| crystal | space group | system | functional | result |
|---|---|---|---|---|
| SnSe | - | freestanding sheet, -1% equibiaxial in-plane strain | HSE06@PBE | electron affinity (EA) 3.3 eV |
| orthorhombic NaLiB2F8 | Amm2, No. 38 | under biaxial strain of +0.5% in the (010) plane | PET-MAD-S 1.6 (machine-learned potential) | atomic volume 11 Å³/atom |